First-principles data

Crystal & System & Theory & Remark & Isotropic ²⁷Al hyperfine coupling a [MHz] & Axial ²⁷Al hyperfine coupling b (A∥ = a + 2b) [MHz] \\
\hline
2H-AlN & complex formed by Be replacing Al and Sc replacing Al, charge 0, spin 1/2, about C1 symmetry, nucleus: Al with 4 N at 1.87 to 1.90 Å, 1.88 Å from the atom with the most spin, the higher in isotropic coupling's size of 2 such & HSE06 hybrid DFT & the isotropic part lacks core polarization & -27.7 & 1.04 \\